Computed values

Calculations on BNi₄P (P4/mmm, tetragonal) with r²SCAN yield an E_f of -0.37 eV per atom.
With r²SCAN, we obtain for MnFeCoB (F-43m) an E_f of 0.19 eV per atom.
Calculations on AgAs₂Cs₂O₇ (Cm, monoclinic) with r²SCAN yield an E_f of -1.38 eV per atom.
Calculations on AuI (gold monoiodide) (P4₂/ncm, tetragonal) with HSE yield an E_f of -0.15 eV per atom.
With r²SCAN, we obtain for Cu₂H₂KO₁₀S₂ (C2/m, monoclinic) an E_f of -1.29 eV per atom.
Calculations on Pb₃PtRb (P6₃/mmc, hexagonal) with r²SCAN+rVV10 yield an E_f of -0.18 eV per atom.
With r²SCAN, we obtain for Na2UTiO6 (P21/c) an E_f of -2.95 eV per atom.
Calculations on Bi₃CuPr₅ (P6₃/mcm, hexagonal) with r²SCAN yield an E_f of -0.84 eV per atom.
With GGA-PBE, we obtain for CsScSe₂ (R3̄m, rhombohedral) an E_f of -1.57 eV per atom.
With r²SCAN+U, we obtain for LiNiOF (P4/nmm) an E_f of -2.18 eV per atom.
With r²SCAN+U, we obtain for CrO₂Tl (R3̄m, rhombohedral) an E_f of -1.64 eV per atom.
Calculations on Cd₂Mg₂Pt (Pn3̄m, cubic) with r²SCAN yield an E_f of -0.34 eV per atom.
With r²SCAN+rVV10, we obtain for BaBiCs (P6̄2m, hexagonal) an E_f of -0.85 eV per atom.
Experiment gives Ga2Mg (phase not stated) a formation enthalpy of -27.72 kJ/mol (derived from measured fusion and liquid mixing enthalpies, fusion and mixing calorimetry). Calculations on Ga₂Mg (P6₃/mmc, hexagonal) with GGA-PBE yield an E_f of -0.12 eV per atom.
Calculations on double perovskite barium lutetium tantalate with HSE yield an E_f of -3.29 eV per atom.
Calculations on Cs2IrCl6 (I4/mmm) with r²SCAN+rVV10 yield an E_f of -1.55 eV per atom.
Calculations on Al₂MnNiO₆ (R3, rhombohedral) with r²SCAN+U yield an E_f of -2.47 eV per atom.
Calculations on F₂H₂Si (P4̄3m, cubic) with rev-vdW-DF2 yield an E_f of -1.58 eV per atom.
With r²SCAN, we obtain for Al₃Co₄Cu₂Hf₃ (P3m1, trigonal) an E_f of -0.45 eV per atom.
As measured, LiNO2 (phase not stated) has a formation enthalpy of -372.4 kJ/mol, or -0.9649 eV/atom (298 K). Calculations on LiNO2 (Imm2) with HSE yield an E_f of -0.86 eV per atom.
With r²SCAN+U, we obtain for Li₃O₄U (I4/mmm, tetragonal) an E_f of -2.82 eV per atom.
Measurements on CdCO3 (R-3c) find a formation enthalpy of -750.6 kJ/mol, or -1.556 eV/atom (otavite, 298 K). With GGA-PBE, we obtain for otavite (cadmium carbonate) (R3̄c, rhombohedral) an E_f of -1.35 eV per atom.
With r²SCAN, we obtain for FeKNaO₅P (Pbcm, orthorhombic) an E_f of -2.21 eV per atom.
Calculations on BFeMo (Pnma, orthorhombic) (nonmagnetic calculation) with r²SCAN yield an E_f of -0.20 eV per atom.
With rev-vdW-DF2, we obtain for AsMgNa (R3̄m, rhombohedral) an E_f of -0.65 eV per atom.
With HSE, we obtain for Au₃Cs₃Sb₂ (R3̄m, rhombohedral) an E_f of -0.53 eV per atom.
With r²SCAN, we obtain for Al₁₂Mg₁₆Nb (I4̄3m, cubic) an E_f of -0.01 eV per atom.
With r²SCAN+rVV10, we obtain for Cu₂MgS₄Si (Pmn2₁, orthorhombic) an E_f of -0.85 eV per atom.
With HSE06+D3, we obtain for LiNbSe₂ (P6₃/mmc, hexagonal) an E_f of -1.32 eV per atom.
Measurements on Cu(NO3)2 (phase not stated) find a formation enthalpy of -302.9 kJ/mol (298 K). With r²SCAN, we obtain for Cu(NO₃)₂ (copper nitrate) (C2/c, monoclinic) an E_f of -0.34 eV per atom.
With r²SCAN+rVV10, we obtain for Br₃Cl₁₂Ru₂ (P1̄, triclinic) an E_f of -0.49 eV per atom.
Calculations on Cs4AsI (P21/m) with r²SCAN yield an E_f of -0.87 eV per atom.